formula & case & functional & remark & result \\
\hline
hydroxylated monoclinic HfO2(001), with 7.6 bridging OH per nm² & surface Hf atom (bonded to 6 O, and to O of the adsorbate; 1.1 Å below the adsorbate-free surface's top heavy atom) beside the adsorbed product of the step O-Hf(NEtMe)3* + H2O → O-Hf(NEtMe)2(OH)* + HNEtMe (earlier: Hf(NEtMe)4 binds at O-H and loses NEtMe as HNEtMe), coverage 0.95 per nm² & r²SCAN ΔSCF on r²SCAN+rVV10 geometries & its lab check passed, but had no case like this; its calibration, in a metal, may not carry over; the product may have lower forms; less sure for a transition metal in a compound & Hf 4f7/2 binding energy (referenced to the vacuum level of the adsorbate-free surface, calibrated to one measured line) 21.30 eV \\
SiO$_{2}$(0001) (α-quartz, 9.7 geminal silanols/nm²) & Hf atom (in C12H33HfN4; bonded to 4 N, and to O of the surface) of reacted Hf(NEtMe)4 (turned into C12H33HfN4 (with H from the slab, on O)), coverage 0.70 per nm² & PBEsol ΔSCF on r²SCAN+rVV10 geometries & its lab check passed, but had no case like this; its calibration, in a metal, may not carry over; other products may be lower; less sure for a transition metal in a compound & Hf 4f7/2 binding energy (referenced to the vacuum level of the adsorbate-free surface, calibrated to one measured line) 20.28 eV \\
4H-SiC(0001) surface whose top silicon atoms each carry one chemisorbed OH & Hf atom (bonded to 4 O, and to 3 O of the surface) of intact adsorbed Hf(OMe)4, coverage 1.02 per nm² & HSE06 ΔSCF on r²SCAN+rVV10 geometries & its lab check passed, but had no case like this; an idealized termination; its calibration, in a metal, may not carry over; less sure for a transition metal in a compound & Hf 4f7/2 binding energy (referenced to the vacuum level of the adsorbate-free surface, calibrated to one measured line) 20.99 eV \\
(0001) surface of β-Si$_{3}$N$_{4}$ with NH$_{2}$ and NH coverages of 6.0 and 6.0 nm⁻² & Hf atom (in C2H10HfN3; bonded to 3 N, and to 3 N of the surface) of the adsorbed product of the step N-Hf(NH2)(NMe2)2* + NH3 → N-Hf(NH2)2(NMe2)* + HNMe2 (earlier: Hf(NMe2)4 binds at N-H and loses NMe2 as HNMe2, then NH3 replaces the grafted group's NMe2 with NH2, releasing HNMe2), coverage 0.67 per nm² & r²SCAN ΔSCF on r²SCAN+rVV10 geometries & its lab check passed, but had no case like this; its calibration, in a metal, may not carry over; the product may have lower forms; less sure for a transition metal in a compound & Hf 4f7/2 binding energy (referenced to the vacuum level of the adsorbate-free surface, calibrated to one measured line) 19.21 eV \\
zinc-blende ZnS(110), with one H2S for each top Zn, a third of them split into SH and H & Hf atom (in Cl3Hf; bonded to 3 Cl, and to 3 S of the surface) of the adsorbed product of the step S-H* + HfCl4 → S-HfCl3* + HCl, coverage 0.82 per nm² & PBEsol ΔSCF on r²SCAN+rVV10 geometries & its lab check passed, but had no case like this; the surface is metastable, as it has a lower form; its calibration, in a metal, may not carry over; the product may have lower forms; less sure, as electrons probably drifted into a level that the hole pulls down; less sure for a transition metal in a compound & Hf 4f7/2 binding energy (referenced to the vacuum level of the adsorbate-free surface, calibrated to one measured line) 21.48 eV \\
(2×1)-reconstructed Si$_{0.5}$Ge$_{0.5}$(100) with each dimer atom capped by a single H & Hf atom (bonded to H and 4 Br) of intact adsorbed HfBr4, coverage 0.82 per nm² & PBEsol ΔSCF on r²SCAN+rVV10 geometries & its lab check passed, but had no case like this; one random arrangement of the alloy; its calibration, in a metal, may not carry over; less sure, as electrons probably drifted into a level that the hole pulls down; less sure for a transition metal in a compound & Hf 4f7/2 binding energy (referenced to the vacuum level of the adsorbate-free surface, calibrated to one measured line) 21.70 eV \\
hydroxylated α-Al$_{2}$O$_{3}$ (0001) facet with bridge-bonded OH at a surface concentration of 15.3/nm² & Hf atom (bonded to 4 O, and to O of the surface) of intact adsorbed Hf(OiPr)4, coverage 0.73 per nm² & PBEsol ΔSCF on r²SCAN+rVV10 geometries & its lab check passed, but had no case like this; its calibration, in a metal, may not carry over; less sure for a transition metal in a compound & Hf 4f7/2 binding energy (referenced to the vacuum level of the adsorbate-free surface, calibrated to one measured line) 20.41 eV \\
hydroxylated rutile SnO2(110), with 4.7 terminal OH and 4.7 bridging OH per nm² & Hf atom (in Cl3Hf; bonded to 3 Cl, and to 2 O of the surface) of the adsorbed product of the step O-H* + HfCl4 → O-HfCl3* + HCl, coverage 0.78 per nm² & r²SCAN ΔSCF on r²SCAN+rVV10 geometries & its lab check passed, but had no case like this; its calibration, in a metal, may not carry over; the product may have lower forms; less sure for a transition metal in a compound & Hf 4f7/2 binding energy (referenced to the vacuum level of the adsorbate-free surface, calibrated to one measured line) 21.99 eV \\
clean (110) surface of RuAl & Hf atom (in C11H22HfN3; bonded to 3 N and C, and to Ru and Al of the surface) of reacted HfCp(NMe2)3 (split into C11H22HfN3 (on Al and Ru) and H (on Ru)), coverage 1.00 per nm² & r²SCAN ΔSCF on r²SCAN+rVV10 geometries & its lab check passed, but had no case like this; its calibration, in a metal, may not carry over; other products may be lower; less sure for a transition metal in a compound & Hf 4f7/2 core-level binding energy (CLBE, Fermi-level reference, aligned to one measured peak) 15.22 eV \\
clean Si(100)-p(2×2) with buckled dimers & Hf atom (in Cl3Hf; bonded to 3 Cl, and to 2 Si of the surface) of the adsorbed product of the step HfCl4 → HfCl3* + Cl*, coverage 0.85 per nm² & HSE06 ΔSCF on r²SCAN+rVV10 geometries & its lab check passed, but had no case like this; its calibration, in a metal, may not carry over; the product may have lower forms; less sure, as electrons probably drifted into a level that the hole pulls down; less sure for a transition metal in a compound & Hf 4f7/2 binding energy (referenced to the vacuum level of the adsorbate-free surface, calibrated to one measured line) 21.36 eV \\